crystal, symmetry, case, functional, remark, net μ_spin per cell [Bohr magnetons], maximum atom-resolved spin moment [Bohr magnetons]
triclinic FeTi2O5, No. 2, "N_O (next to 2 Fe and 2 Ti), 1 out of 20", r2SCAN, doubtful, 0.041, 3.686